Simulation summary

Mg on Al's site next to interstitial H in α-Al2O3 [R-3c] (charge +1, spin 1/2, about C1 symmetry, nucleus: Al with 6 O at 1.84 to 2.05 Å, 1.99 Å from the atom with the most spin) was studied in PBEsol on HSE06 geometries (remark: this charge is never the stable one; the isotropic part lacks core polarization), where its a_iso(²⁷Al) equals -11.5 MHz and its axial part b of the aluminum-27 hyperfine interaction (A∥ = A_iso + 2b) equals 0.54 MHz.
A nitrogen monovacancy in AlN (charge +2, spin 1/2, about C3v symmetry, nucleus: Al with 3 N at 1.83 to 1.84 Å, with the most spin, mean of 3 alike) was studied in PBEsol on HSE06 geometries (remark: the isotropic part lacks core polarization), where its a_iso(²⁷Al) equals 56.3 MHz and its axial part b of the aluminum-27 hyperfine interaction (A∥ = A_iso + 2b) equals 11.4 MHz.